First-principles data

At the r2SCAN level, hydrogen in an interstitial position in zinc blende ZnS (charge -1, C2v symmetry, local vibrational mode: the highest of 3) shows a harmonic vibrational frequency of 1282 cm^-1, a harmonic vibrational frequency (64-site supercell, single k-point) of 1277 cm^-1 and a harmonic wavenumber with deuterium substituted for the hydrogen atom of the defect of 912 cm^-1.